Computed values

LAK + defect scattering theory gives interstitial Ni in NiSi2 in Fm-3m (remark: not checked against measurements; the real crystal may never be dilute in its defects) a residual resistivity in the dilute limit of 8.35 μΩ cm per at.%.